[PBEsol] cubic plumbous fluoride: lowest ω_opt(Γ) (< 0 if imaginary) = 113.5 cm-1, mean electronic dielectric constant ε∞ = 3.401, direction-averaged n(0) = 1.844, extraordinary minus ordinary refractive index = 0.000 [lab value: electronic permittivity = 2.9 (fluorite, approximate value), refractive index = 1.818 (cubic, single crystal, at 400 nm)]
[PBE] TiC2O6 (space group #21): lowest ω_opt(Γ) (< 0 if imaginary) = -97.88 cm-1, mean electronic dielectric constant ε∞ = 3.931
[MACE-MPA-0 (machine-learned potential)] AuPd3Sn4 (space group #12): lowest ω_opt(Γ) (< 0 if imaginary) = 52.07 cm-1
[PBEsol] cubic perovskite yttrium monoaluminate: lowest ω_opt(Γ) (< 0 if imaginary) = -86.11 cm-1